Simulation summary

Calculations on interstitial O at the metastable form of the coincidence interface of Al-terminated θ-CuAl2(001) with Ta-terminated WC-type TaN(0001) (preferred site, area per solute 1.08 nm², surface cell ratio 3:15, relative rotation 15°, residual TaN strain 0.1% / -3.7%) with DFT-r2SCAN (remark: an idealized interface, with no sites tried inside the TaN; the clean interface may be only metastable) yield a shortest O-Al distance from the solute of 1.80 Å and a Voronoi volume of the O solute of 12.9 Å³.